Computed values

RPBE gives an intact Si–O bond near the interface between SiO₂ and 4H-SiC(11-20) (0.2 Å into the 4H-SiC from interface 1, total charge 0, reaction: Si-O + H2O → Si-OH + H-O) (remark: one path at one site in one model; may include a change elsewhere in the stack; the products have a lower arrangement; not checked against measurements) an EFS − E(site⁰) − E(H₂O, gas) of 2.44 eV.